| crystal | symmetry | system | functional | remark | result |
|---|---|---|---|---|---|
| rutile-type TiO₂ | - | (101) film coherently strained to IrO₂, space group P21/c | r2SCAN+rVV10 | not checked against measurements | O contribution to the valence band maximum 0.97; titanium character of the conduction-band-edge states 0.96 |
| decomposition of chemisorbed or physisorbed PF₃ to surface-bound PF₂ and F on Co/Si-terminated CoSi(100) | - | - | rev-vdW-DF2 | - | dTS(F-P), breaking bond 2.08 Å; imaginary frequency of the transition state (magnitude, rigid slab) 174 1/cm; net charge on the adsorbate at the saddle point (Bader partitioning) -0.52 e; ΔZPE‡ (forward) -0.04 eV |
| otherwise H-covered GaN(0001), strained by −1.5% in its plane | - | reaction CH3* + H* → CH4(g) (recombinative desorption) at two neighbouring top atoms (Ga-CH3 and Ga-H), H on three top atoms in four, 1.02 nm² cell | r2SCAN+rVV10 | not checked against measurements | reaction energy with products at infinite separation 2.11 eV; surface reaction energy excluding product desorption 2.10 eV; desorption energy E_des (gaseous product) 0.01 eV |
| monoclinic gallia | - | carbon replacing oxygen, charge +1, spin 1/2, on the O site with 3 Ga at a mean 1.87 Å, about Cs symmetry, nucleus: O with 4 Ga at 1.91 to 2.07 Å, 2.73 Å from the atom with the most spin, mean of 2 alike | DD-PBE0 on HSE06 geometries | this charge is never the stable one | ¹⁷O A_iso -8.75 MHz; axial component of the ¹⁷O hyperfine tensor, (A∥ − A_iso)/2 -4.79 MHz; eQV_zz/h at the ¹⁷O nucleus -1.78 MHz; Voronoi spin population of the atom 0.027 electrons |
| one Al atom on free-standing pristine monolayer GaSe | - | where it lands, in a periodic sheet of 64 atoms | HSE06+rVV10 on r2SCAN+rVV10 geometries | - | E_HOMO − E_vac (atom side) -3.92 eV; lowest unoccupied molecular orbital (LUMO) energy with respect to the vacuum on the atom's side of the sheet -3.39 eV |
| anatase TiO2 | I41/amd | Mn on Ti's site, with the pure elements as reservoirs | rev-vdW-DF2 with HSE06 band edges | not checked against measurements | defect formation energy with EF halfway between the VBM and CBM 4.33 eV; stable charge state q at midgap EF 0.00 e |
| copper (100) surface, bare before adsorption, with 11.8 × 10¹⁴ Br atoms/cm² adsorbed | - | 1.01 nm² surface cell | rev-vdW-DF2//r2SCAN+rVV10 | a rebuilt layer, which a real surface needn't reach; r2SCAN+rVV10 missed its lab check on level shifts | φ 6.07 eV; modification-induced work function change, ΔΦ 1.31 eV |
| MgO | Fm-3m | interstitial N, charge -1 | r²SCAN | rough, as an atom is too loosely held to be harmonic | bond-stretching force constant k between N and its nearest O neighbor 27.3 eV/Å²; stretching force constant between nitrogen and each of its 2 nearest magnesium atoms 13.3 eV/Å²; radial force constant per pair for the 3rd to 4th shortest N–Mg distances 5.7 eV/Å² |